Task: estimate the r²SCAN+rVV10 result for K2CaZnP2 (Ibam).
Answer: electron density of states mass 0.41 m_e, effective density of conduction states at 300 K 6.7e+18 per cm³, distance to the next conduction band 0.20 eV, hole mass 1.2 m_e, hole density of states mass 2.3 m_e and effective density of valence states at 300 K 9e+19 per cm³

Q: What does r²SCAN+rVV10 give for potassium calcium triiodide (Cmcm, #63)?
A: The electron density of states mass is 0.80 m_e, the effective density of conduction states at 300 K is 1.8e+19 per cm³, the distance to the next conduction band is 0.11 eV, the hole mass is 1.7 m_e, the hole density of states mass is 1.7 m_e and the effective density of valence states at 300 K is 5.4e+19 per cm³.